DFT-LDA predicts that AlIn3P3As (Aem2) (remark: doubtful: it includes the strain energy of another functional's geometry) has a formation energy of -0.30 eV/atom.